Computed values

At the PET-OMat-S (machine-learned potential) level, MoV9W in Cm shows an energy of formation of -0.04 eV/atom. At the HISS+SOC level, Ba2Sr4MgIn in P4mm shows a density of states within about 0.4 eV of the Fermi level of 0.827 states/eV per atom. According to hybrid DFT (HSE06), InRh3 (1 0 0) in Pmmn (4.5 Å thin film) has a theoretical band gap of 0.00 eV. At the hybrid DFT (HSE06) level, a neutral Ca vacancy in Ca3Ir4Ge4 in I-43m (33-atom cell) shows a density of states within about 0.4 eV of the Fermi level of 0.373 states/eV per atom. At the DFT (PBEsol) level, Ga substituting for Si (site 3 of 3) in Y2Ir3Si5 in C2/c (1 in 20) shows a substitution energy of 0.68 eV. At the r2SCAN+D3(BJ) level, Fe substituting for Mo (site 4 of 4) in Mo4S7Te in P3m1 (1 in 12) shows a lattice constant a of 3.199 Å, a lattice constant c of 25.20 Å, a mean distance from the doped site to its 6 nearest neighbours of 2.520 Å and a change in volume per atom of -0.455 %. At the DFT (r2SCAN) level, neutral antisite Zn on the Al sublattice (13-fold site) in Al6FeZn2 in P-62m (27 atoms per supercell) shows a density of states within about 0.4 eV of the Fermi level of 0.390 states/eV per atom. At the hybrid DFT (HSE06) level, a Co atom occupying a Pd lattice site (site 1 of 4) in Al9Pd13 in P-3m1 (1 out of 26) shows a density of states within about 0.4 eV of the Fermi level of 0.233 states/eV per atom, a spin polarisation near the Fermi level of -0.35 %, a net spin moment of the cell of 2.018 μB and a largest spin moment on one atom of 2.064 μB.